Calculated properties

BN (space group P63/mmc) was studied in PBEsol, where its energy relative to the wurtzite structure equals 1685 meV/atom.
Within PBE, β-GaN (remark: doubtful: it includes the strain energy of another functional's geometry) is found to have an energy relative to the wurtzite structure of 5.22 meV/atom.
Within RPBE, CuCl (space group Fm-3m, no. 225) is found to have an energy relative to the wurtzite structure of 191.2 meV/atom.
Within rSCAN, zinc-blende AlSb (remark: doubtful: it includes the strain energy of another functional's geometry) is found to have an energy relative to the wurtzite structure of -7.93 meV/atom.
Within MACE-MPA-0 (machine-learned potential), AuS (space group F-43m) is found to have an energy relative to the wurtzite structure of -7.16 meV/atom.
body-centered tetragonal ZnO was studied in PBE, where its energy relative to the wurtzite structure equals 23.07 meV/atom.
Within rSCAN, layered hexagonal AlN (space group P63/mmc) is found to have an energy relative to the wurtzite structure of 116.8 meV/atom.
Within PBEsol, rock-salt MgO (remark: doubtful: it includes the strain energy of another functional's geometry) is found to have an energy relative to the wurtzite structure of -116.2 meV/atom.